Simulation summary

| formula | space group | system | functional | remark | result |
|---|---|---|---|---|---|
| FeIr₄Zn | P4/mmm, tetragonal | - | GGA-PBEsol | not the ground state | volume 13 A^3/atom |
| InAl₄BAs₆ | P3m1, trigonal | substitutional Sn on the In site, 1 in 4 | r²SCAN | - | a-axis lattice constant 3.976 angstrom; cell parameter along the c axis 19.56 angstrom; mean dopant–neighbour distance over the 4 closest atoms 2.585 angstrom; ΔV/V (per-atom volumes) -0.021 % |
| Mn₂AuC | P6₃/mmc, hexagonal | neutral N interstitial, 32-atom cell, from the pure elements | PET-OMat-S (machine-learned potential) | - | ΔEf 1.6 eV |
| InGa₅P₃As₃ | P3m1, trigonal | neutral Li interstitial, 36-atom cell | SCAN+rVV10 | - | theoretical largest Eg near the Fermi energy 0.641 eV; theoretical HOMO-LUMO gap 0.000 eV |
| BaIrGa₂ | R3̄m, rhombohedral | (112̄0) facet, 12.8 Å film | HISS | doubtful: it includes the strain energy of another functional's geometry | surface formation energy 1.0 J m-2 |
| ZrAuIn | P6₃mc, hexagonal | - | r²SCAN | - | electronic DOS in a window of about ±0.4 eV centered on the Fermi energy 0.297 states/eV per atom |
| Mg₇In₄Sn | P3̄m1, trigonal | neutral Mg on the In site (site 1 of 2), 48-atom cell | r2SCAN+D3(BJ) | - | electronic DOS in a window of about ±0.4 eV centered on the Fermi energy 0.317 states/eV per atom |
| C15 TiCo2 | Fd-3m | Ag substituting for Co, 1 in 16 | PET-OMat-S (machine-learned potential) | - | energy of substitution 1.7 eV |